{"compound": "HfO2", "space_group": "Pca2_1, no. 29", "system": "point defect W_Hf, charge +1, spin 1/2, about C1 symmetry, nucleus: Hf with 7 O at 2.03 to 2.26 Å, 3.48 Å from the atom with the most spin", "method": "DFT-HSE06", "remark": "the electron may be partly the host's own", "spin-up minus spin-down electron count in the atom's Voronoi cell [electrons]": 0.002, "d-orbital spin population in the atom's PAW sphere [electrons]": 0.002}